Calculations on the reaction Ru(CH2CHCHCH2)(PhEt)* → Ru(CH2CHCHCH)(PhEt)* + H* on Ru(10-11) (PhEt: ethylbenzene) with rev-vdW-DF2 yield a magnitude of the transition state's imaginary frequency (rigid slab) of 827 cm-1.